Simulation summary

- GeBiSbTe4 in R3m, two-dimensional crystal, 1L: DFT-LDA (remark: doubtful) electron affinity (EA) 4.98 eV